{"formula": "ordered Hf0.25Ti0.75", "sg": "P6_3/mmc, no. 194", "xc": "DFT (r2SCAN)", "computed VBM–CBM gap [eV]": 0.00}